{"compound": "β-Si₃N₄(0001) surface terminated with 6.0 OH nm⁻² and 6.0 NH nm⁻²", "system": "bis(cyclopentadienyl)dimethylhafnium adsorbed, surface cell area 1.50 nm²", "method": "r2SCAN+rVV10", "remark": "the slab has a lower form", "closest C···H contact, C of the molecule to H of the surface [Å]": 2.15, "net Bader charge of the adsorbed molecule [e]": 0.06}
{"compound": "interstitial fluorine at the (112)/[11̄0] symmetric tilt boundary in WSi₂ (C11b structure)", "system": "one impurity atom per 0.82 nm²", "method": "RPBE", "remark": "not checked against measurements", "solute-induced change in the work of separation per solute atom in the Rice-Wang model, lowest-energy site on either fracture surface (negative = embrittling) [eV]": -3.34}
{"compound": "wurtzite AlN with Mg on 16.7% of the cation sites and Ta on 8.33% of the cation sites", "system": "(0001) film at -2% biaxial strain, one quasi-random Al36Mg8Ta4N48 cell", "method": "LDA", "remark": "not checked against measurements", "static relative permittivity ε_r normal to c at constant strain": 8.64, "static dielectric constant along c at fixed strain": 10.27}
{"compound": "gaseous Y(OMe)3⁺", "system": "doublet, cation of: trimethoxoyttrium", "method": "ωB97X-D3(BJ)", "center-to-ligand d_min(Y–O) [Å]": 1.963, "max. central atom-ligand distance d(Y-O) [Å]": 2.332, "smallest angle between two Y–O bonds at the same Y atom [degrees]": 105, "largest O–Y–O bond angle [degrees]": 118}
{"compound": "amorphous SiO₂ with 4.1 OH/nm²", "system": "reaction O-[C3H9Si]* + Ru(EtCp)2 → O-Ru(EtCp)* + [C3H9Si]EtCp (Ru(EtCp)2 = bis(ethylcyclopentadienyl)ruthenium) at a full inhibitor layer of (dimethylamino)trimethylsilane (bound by SiMe3(NMe2) + H* → SiC3H9* + C2H7N; 2.8 per nm²), less one molecule per cell,, surface cell area 1.45 nm²", "method": "optB88-vdW//r2SCAN+rVV10", "remark": "not checked against measurements; one patch of a glass that a learned potential made; the separated products may be too high; the slab has a lower form", "overall reaction energy, separated reactants to separated products [eV]": 3.58}
{"compound": "freestanding HfO₂ membrane with (001) faces and 6 cation layers, derived from the antipolar orthorhombic Pbca polymorph", "system": "orientation referred to a 10.0 Å × 5.2 Å × 5.0 Å cell, in-plane strain ε_xx = ε_yy = -1.5%, uncovered faces", "method": "one-shot HSE06 on r2SCAN+rVV10 orbitals and geometries", "remark": "this method missed its lab check; the k-mesh can miss a band edge", "mean bulk-based ionization potential (IP) of the top and bottom surfaces [eV]": 8.55}
{"compound": "perovskite CaTiO₃ with 1 Ca replaced by La and 1 Ti by Ga in a supercell of 8 formula units", "system": "quasi-random site occupation (one cell), zero-stress geometry", "method": "PBEsol", "remark": "not checked against measurements", "ΔE vs. 0.875 CaTiO₃ (perovskite) + 0.125 LaGaO₃ (perovskite) [meV per formula unit]": 8.0}
{"compound": "adsorbate-free Cu (111) facet", "system": "Br atom (in BBr2; bonded to B, and to Cu of the surface) of reacted BBr3 (split into BBr2 (on Cu) and Br (on Cu)), areal coverage of 1.14 per square nanometer", "method": "r2SCAN ΔSCF on r2SCAN+rVV10 geometries", "remark": "not checked against measurements; other products may be lower", "chemical shift of the bromine 3d5/2 binding energy relative to bromine bonded to boron in BBr₃ vapour, corrected by adding the work function of the adsorbate-free surface [eV]": -2.61, "initial-state part of BE(Br 3d5/2) + Φ(adsorbate-free surface) − BE(3d5/2 of B-bonded Br in BBr₃ gas) [eV]": 0.37, "final-state contribution to the Br 3d5/2 core-level shift relative to Br bonded to B in gas-phase BBr₃, with the work function of the adsorbate-free surface added [eV]": -2.98}
{"compound": "aqueous Si(OH)3-C2H5", "system": "before any attack on the bond shown by the dash", "method": "B3LYP-D4/C-PCM", "Si–C_LG distance (LG: leaving group) [Å]": 1.850}
{"compound": "a-InGaZnO (In:Ga:Zn = 2:1:1) with one O atom replaced by N", "system": "O site with d(O–Ga) = 1.87 Å and d(O–In) = 2.05, 2.14 Å in the defect-free cell", "method": "r2SCAN", "remark": "a learned potential made the glass; not checked against measurements, and a related check on crystals missed; a single hole may be bound too weakly; one site in one model; the holes would rather be in the valence band", "trap depth E_c − E_t (+1/0) [eV]": 1.23, "trap level E_t − E_v (+1/0) [eV]": -0.18}
{"compound": "HCOOH* → HCOO* + H* on Ru(101̄1)", "method": "harmonic transition-state theory on RPBE//rev-vdW-DF2", "log10 of the forward rate constant in s⁻¹ at 200 °C": 13.0, "log10 of the forward rate constant in s⁻¹ at 300 °C": 13.1, "log10 of the forward rate constant in s⁻¹ at 400 °C": 13.1, "log10(k_rev/s⁻¹) at 300 °C, per site at unit coverages": -0.1, "log10 of the reactive uptake coefficient per gas-surface collision at T = 300 °C": -5.1}
{"compound": "one Cr atom on free-standing monolayer 1H-NbS2 with one S vacancy in the upper face", "method": "rev-vdW-DF2", "remark": "not checked against measurements; assumes that the spin changes freely", "energy barrier for penetration through the sheet from above, measured from the landing site [eV]": 2.01, "activation energy for passing through the sheet from below, starting from the landing site [eV]": 2.01}
{"compound": "polar Pca2₁ phase of Hf₀.₅Zr₀.₅O₂ with 6.25 cat.% La and compensating vacancies on 1.56% of O sites", "system": "Hf₁₅Zr₁₅La₂O₆₃ SQS (one configuration), (001) film strained biaxially by -2%, collective polarization reversal with role reversal of polar and spacer layers", "method": "PBEsol", "remark": "not checked against measurements", "ferroelectric switching barrier [meV per formula unit]": 55.0, "energy difference between the reversed and initial states at fixed dopant positions [meV per formula unit]": 38.2, "half the switched polarization along c [μC/cm2]": 52.8}
{"compound": "(2×1)-reconstructed Si(100) surface with each dimer atom capped by a single H", "system": "band of the antisymmetric deformation of CH3 bonded to C (mixed with the scissor of CH2 bonded to C and N; antisymmetric deformation of CH3 bonded to N; 7 modes per cell) at the reacting site after the step Si-H* + Hf(NEtMe)4 → Si-Hf(NEtMe)3* + HNEtMe, 1.2 nm² surface cell", "method": "PBEsol", "remark": "not checked against measurements; the product may have lower forms", "infrared intensity I_⊥ (per cell, field perpendicular to the surface plane) [km/mol]": 3.1}
{"compound": "BH₂N(C(CH₃)(NCH₃))(CH₃) adsorbed at the (111) facet of Ni", "method": "detailed balance with unit sticking on r2SCAN+rVV10//rev-vdW-DF2", "remark": "the same calculation in rev-vdW-DF2 missed its lab check on binding energies", "log10 of the desorption rate constant in s⁻¹ at 200 °C": -10.1, "log10 of the desorption rate constant in s⁻¹ at 300 °C": -4.9, "log10 of the desorption rate constant in s⁻¹ at 400 °C": -1.2}
{"compound": "amorphous ternary oxide containing gallium and zinc in a mole ratio of 1 to 1", "system": "Ga atom (bonded to 4 O; to 5 O without the defect; 2.12 Å from the defect) at an O vacancy (charge +2; the missing O was bonded to 1 Ga and 3 Zn; nearest metals Ga at 2.1 Å, Zn at 2.2 Å, Zn at 2.2 Å, Zn at 2.2 Å and Ga at 3.0 Å)", "method": "r2SCAN", "remark": "not checked against measurements; a learned potential made the glass; includes a lasting rearrangement of the glass; without the cell's charged background, about 0.2 eV higher per unit of positive charge; with the core hole its sign may differ", "initial-state Ga 1s core-level binding energy shift relative to the Ga average in the defect-free film [eV]": 0.33, "initial-state Ga 1s core-level binding energy shift relative to the same atom in the defect-free structure [eV]": 0.24}